With r2SCAN+rVV10, we obtain for Sb(N3)3 in P-1 an electron effective mass of 1.50 m_e.
With r2SCAN+rVV10, we obtain for C4H14Ga2N2Se5 in No. 15 a hole mass (at 9° from c) of 2.1 m_e, a hole mass (at 9° from the normal to the bc plane) of 5.7 m_e and a hole mass (along b) of 8.1 m_e.
Calculations on LaMgInSn in Pmmm with r2SCAN yield a resistivity times mean free path along worst axis of 16.9 ×10⁻¹⁶ Ω m².
With r2SCAN, we obtain for Er2Al3Si2 in C2/m an elastic constant (C44) of 95.4 GPa, an elastic constant (C55) of 72.0 GPa, an elastic constant (C66) of 72.5 GPa, an elastic constant (C15) of 5.0 GPa, an elastic constant (C25) of 4.2 GPa and an elastic constant (C35) of 3.8 GPa.
Calculations on GdICl2 in No. 12 with r2SCAN+rVV10 yield a sizes of spin moments (with spin-orbit coupling, Gd) of 6.92 μB.
With r2SCAN, we obtain for RhBa3O5 in No. 127 an energy above hull of 74 meV/atom, a cohesive energy of 5.09 eV/atom and a density of 6.13 g/cm³.
With r2SCAN, we obtain for C14 Zn2Ti a resistivity times mean free path along worst axis of 20.1 ×10⁻¹⁶ Ω m² and a spin polarisation of current of -5 %.
Calculations on Ni3Cu in Pmmn with r2SCAN yield a nearest neighbours (Ni–Cu) of 2.46 Å and a nearest neighbours (Ni–Ni) of 2.46 Å.
With r2SCAN, we obtain for Hf4CN3 in No. 221 a reflectance (450 nm) of 41 %, a reflectance (550 nm) of 82 %, a reflectance (633 nm) of 87 % and a reflectance (650 nm) of 88 %.
With r2SCAN, we obtain for SrPdZn2Sn in Imm2 a formation energy of -0.48 eV/atom.
Calculations on MgBe2F6 in C2/c with r2SCAN yield a calculated least direct gap of 8.92 eV.
Calculations on InLaSe2 in No. 38 with r2SCAN+rVV10 yield a volume of 26.2 Å³/atom.
Calculations on SmPS4 in I41/acd with HSE06 (remark: 4f levels left out) yield a calculated band gap of 3.26 eV.
With r2SCAN, we obtain for InNb12Sb3 in No. 47 a states at the Fermi level of 1.06 per eV per atom.
Calculations on MgBeS2 in Cm with r2SCAN shifted to the HSE06 gap yield a refractive index at long wavelengths of 2.10, an electronic permittivity of 4.40, a refractive index at 589 nm of 2.15, a birefringence at long wavelengths of 0.012, a birefringence at 589 nm of 0.014 and a Abbe number of 28.
Calculations on Hf4RhGa3 in Pmm2 with r2SCAN yield an interband ε2 (0.5 eV) of 63, an interband ε2 (0.75 eV) of 52, an interband ε2 (1 eV) of 46, an interband ε2 (1.25 eV) of 33, an interband ε2 (1.5 eV) of 28 and an interband ε2 (2 eV) of 16.
Calculations on CeRa2S4 in No. 55 with r2SCAN+rVV10 shifted to the HSE06 gap yield a refractive index at 589 nm (along a) of 2.46, a refractive index at 589 nm (along b) of 2.53 and a refractive index at 589 nm (along c) of 2.63.
Calculations on C9H9NO2 in No. 2 with r2SCAN+rVV10 yield an energy above hull of 154 meV/atom, a cohesive energy of 5.06 eV/atom and a density of 1.48 g/cm³.
With r2SCAN+rVV10, we obtain for C16H24CoN6O12 in No. 2 an electrons per atom (filled shells, N 2p) of 3.3, a band centre from the valence band top (filled shells, N 2p) of -5.92 eV, an electrons per atom (filled shells, H 1s) of 0.6, a band centre from the valence band top (filled shells, H 1s) of -6.82 eV, an electrons per atom (filled shells, Co 3d) of 7.2 and a band centre from the valence band top (filled shells, Co 3d) of -1.70 eV.
Calculations on IrCaSrO6 in No. 163 with r2SCAN yield a calculated band gap of 0.00 eV.
With r2SCAN+rVV10, we obtain for CaKCl3 in No. 63 a distance to the next valence band of 0.01 eV.
Calculations on NaCmPo2 in No. 166 with r2SCAN+rVV10 shifted to the HSE06 gap yield a calculated onset above band gap of 0.13 eV, an onset of direct absorption at 10 per μm of 2.38 eV, a direct absorption at 589 nm of 6.8 per μm and an efficiency of an ideal solar cell 0.5 μm thick by direct absorption of 26.6 %.
With r2SCAN, we obtain for WRh6Pt2 in C2/m a states at the Fermi level per eV per atom of its element (W 5d) of 0.36, a states at the Fermi level per eV per atom of its element (Rh 4d) of 1.05 and a states at the Fermi level per eV per atom of its element (Pt 5d) of 0.75.
Calculations on Rb4KNaBi2 in P-6m2 with r2SCAN+rVV10 yield a nearest neighbours (K–Bi) of 3.48 Å, a nearest neighbours (Na–Bi) of 3.48 Å and a nearest neighbours (Rb–Rb) of 3.79 Å.